GGA-PBE run on K3BiO4 (I-42m, #121) finished: magnetic moment = 0.0 μB per atom
r²SCAN run on CuNi(OH)2F2 (Fdd2, #43) finished: magnetic moment = 0.0 μB per atom